Simulation summary

formula & space group & method & remark & highest zone-center phonon [cm-1] \\
\hline
Zr2NbTe6 & C2/m, #12 & PET-OMat-S (machine-learned potential) & without LO-TO splitting & 223 \\